Calculated properties

According to DFT (r2SCAN), the 17 O atoms (those within 4 Å of the defect) at an O vacancy holding one H (charge -1; as H on metal; the missing O was bonded to 2 In and 2 Zn; nearest metals In at 1.7 Å, Zn at 1.8 Å, In at 2.1 Å, Zn at 2.3 Å and Ga at 3.4 Å) in amorphous InGaZnO4 of low density (5.24 g/cm³) (remark: not checked against measurements; a learned potential made the glass; it may ionize in a larger cell; metals trap two of the electrons, and in HSE06 such forms are almost never as stable as charge +1; without the cell's charged background, about 0.2 eV higher per unit of positive charge) has a mean O 1s binding energy shift in the initial-state approximation, relative to the same atoms without the defect of -0.14 eV.